Simulation summary

Q: What does AM05 give for Cd5Hg3SSeTe6 (space group #1) (remark: doubtful: it includes the strain energy of another functional's geometry)?
A: The ΔH_mix relative to Cd8SSeTe6 (Pmm2) and Hg8SSeTe6 (Pmm2) is -0.777 meV per atom.